DFT results

BaBr2O6 in C2/c by r²SCAN + spin-orbit coupling -> valence-band spin splitting 0.00 meV, linear spin-splitting coefficient for holes 0.00 eV Å, spin splitting ΔCB 0.00 meV, conduction-band spin-splitting coefficient α 0.00 eV Å
TaBiCa2O6 in P21/m by r²SCAN + spin-orbit coupling -> valence-band spin splitting 0.00 meV, linear spin-splitting coefficient for holes 0.00 eV Å, spin splitting ΔCB 0.00 meV, conduction-band spin-splitting coefficient α 0.00 eV Å
C20H26CdN4O12S2 in P-1 by r²SCAN + spin-orbit coupling -> valence-band spin splitting 0.00 meV, linear spin-splitting coefficient for holes 0.00 eV Å, spin splitting ΔCB 0.00 meV, conduction-band spin-splitting coefficient α 0.00 eV Å
ScLuO3 in P63cm by r²SCAN + spin-orbit coupling -> valence-band spin splitting 0.00 meV, spin splitting ΔCB 0.00 meV
Zn2SrAsN in Cmcm by r²SCAN + spin-orbit coupling -> valence-band spin splitting 0.00 meV, linear spin-splitting coefficient for holes 0.00 eV Å, spin splitting ΔCB 0.00 meV, conduction-band spin-splitting coefficient α 0.00 eV Å
Li4NI in Pbcm by r²SCAN + spin-orbit coupling -> valence-band spin splitting 0.00 meV, linear spin-splitting coefficient for holes 0.00 eV Å, spin splitting ΔCB 0.00 meV, conduction-band spin-splitting coefficient α 0.00 eV Å
BiYO2Se in P21/m by r²SCAN + spin-orbit coupling -> valence-band spin splitting 0.00 meV, linear spin-splitting coefficient for holes 0.00 eV Å, spin splitting ΔCB 0.00 meV, conduction-band spin-splitting coefficient α 0.00 eV Å
ScLiNa2Cl6 in R3 by r²SCAN + spin-orbit coupling -> valence-band spin splitting 0.00 meV, spin splitting ΔCB 0.00 meV
In2NaKCl8 in I-4 by r²SCAN + spin-orbit coupling -> valence-band spin splitting 0.00 meV, spin splitting ΔCB 0.00 meV
HfNF in P21/c by r²SCAN + spin-orbit coupling -> valence-band spin splitting 0.00 meV, linear spin-splitting coefficient for holes 0.00 eV Å, spin splitting ΔCB 0.00 meV, conduction-band spin-splitting coefficient α 0.00 eV Å
ZnNaKO2 in C2/c by r²SCAN + spin-orbit coupling -> valence-band spin splitting 0.00 meV, linear spin-splitting coefficient for holes 0.00 eV Å, spin splitting ΔCB 0.00 meV, conduction-band spin-splitting coefficient α 0.00 eV Å
TaTlH2Cl8 in P-1 by r²SCAN + spin-orbit coupling -> valence-band spin splitting 0.00 meV, linear spin-splitting coefficient for holes 0.00 eV Å, spin splitting ΔCB 0.00 meV, conduction-band spin-splitting coefficient α 0.00 eV Å
InLiKCl3 in P21/m by r²SCAN + spin-orbit coupling -> valence-band spin splitting 0.00 meV, linear spin-splitting coefficient for holes 0.00 eV Å, spin splitting ΔCB 0.00 meV, conduction-band spin-splitting coefficient α 0.00 eV Å
C10H10CrO5S in P-1 by r²SCAN + spin-orbit coupling -> valence-band spin splitting 0.00 meV, linear spin-splitting coefficient for holes 0.00 eV Å, spin splitting ΔCB 0.00 meV, conduction-band spin-splitting coefficient α 0.00 eV Å
NaK2BAs2 in C2/m by r²SCAN + spin-orbit coupling -> valence-band spin splitting 0.00 meV, linear spin-splitting coefficient for holes 0.00 eV Å, spin splitting ΔCB 0.00 meV, conduction-band spin-splitting coefficient α 0.00 eV Å
RhGeSbO6 in P-31c by r²SCAN + spin-orbit coupling -> valence-band spin splitting 0.00 meV, linear spin-splitting coefficient for holes 0.00 eV Å, spin splitting ΔCB 0.00 meV, conduction-band spin-splitting coefficient α 0.00 eV Å